{"compound": "CsHS4", "space_group": "P1, No. 1", "method": "HSE06", "calculated bandgap energy [eV]": 2.8}
{"compound": "ullmannite-type PdSbTe", "method": "r2SCAN", "calculated bandgap energy [eV]": 0.0, "experiment": "PdSbTe (cobaltite type): band gap 0 eV (a metal, no gap)"}
{"compound": "Ir7Al6Si8", "space_group": "Im-3m, No. 229", "method": "r2SCAN", "calculated bandgap energy [eV]": 0.0}
{"compound": "rocksalt CaS", "space_group": "Fm-3m, No. 225", "method": "HSE06+D3", "calculated bandgap energy [eV]": 3.3, "experiment": "band gap 4.4 eV"}
{"compound": "Fe10Ga4Te3", "space_group": "P63/m, No. 176", "method": "r2SCAN", "calculated bandgap energy [eV]": 0.0}
{"compound": "TaI3Br", "space_group": "C2/m, No. 12", "method": "HSE06", "calculated bandgap energy [eV]": 1.2}
{"compound": "CsPaP2", "space_group": "R-3m", "method": "r2SCAN+rVV10", "calculated bandgap energy [eV]": 1.4}
{"compound": "SrAu2O4", "space_group": "P42/mmc, No. 131", "method": "HSE06", "calculated bandgap energy [eV]": 3.0}
{"compound": "forsterite (Mg2SiO4)", "method": "HSEsol", "calculated bandgap energy [eV]": 6.7, "experiment": "band gap 8.8 eV (forsterite)"}
{"compound": "OsIrSiP3", "space_group": "Pm, No. 6", "method": "r2SCAN", "calculated bandgap energy [eV]": 0.1}
{"compound": "La2PN", "space_group": "R-3m, No. 166", "method": "HSE06", "calculated bandgap energy [eV]": 0.1}
{"compound": "HoPd2Si", "space_group": "Pnma, No. 62", "method": "r2SCAN", "remark": "4f levels left out", "calculated bandgap energy [eV]": 0.0}
{"compound": "GeSi7", "space_group": "P-43m, No. 215", "system": "start: r²SCAN", "method": "GW (G₀W₀@r2SCAN)", "calculated bandgap energy [eV]": 1.1}
{"compound": "Na2Sr7O8", "space_group": "R-3m", "method": "HSE06", "calculated bandgap energy [eV]": 4.9}
{"compound": "CuGaGeS4", "space_group": "I-4, No. 82", "method": "HSE06", "calculated bandgap energy [eV]": 2.2}
{"compound": "SrMgBe4N4", "space_group": "P4/mcc, No. 124", "method": "HSE06", "calculated bandgap energy [eV]": 3.4}
{"compound": "Sr11Ge4N6", "space_group": "P4/nbm, No. 125", "method": "HSE06", "calculated bandgap energy [eV]": 0.4}
{"compound": "GdBi11O12(SO3)6", "space_group": "P1, No. 1", "method": "HSE06", "calculated bandgap energy [eV]": 3.7}
{"compound": "Na2AcF5", "space_group": "Cmcm, No. 63", "method": "PBE0", "calculated bandgap energy [eV]": 8.9}
{"compound": "Na2BeO2", "space_group": "Ibam, No. 72", "method": "HSE06", "calculated bandgap energy [eV]": 5.5}
{"compound": "α-Cs2MoO4", "space_group": "Pnma, No. 62", "method": "DD-r2SCANH with spin-orbit coupling", "calculated bandgap energy [eV]": 8.3}
{"compound": "AgCO2", "space_group": "P21/c, No. 14", "method": "HSE06", "calculated bandgap energy [eV]": 4.0}
{"compound": "MgCd3Te4", "space_group": "R3m, No. 160", "method": "r2SCAN", "calculated bandgap energy [eV]": 1.5}
{"compound": "LiSrCaMg2ScN4", "space_group": "P21/m, No. 11", "method": "HSE06", "calculated bandgap energy [eV]": 3.4}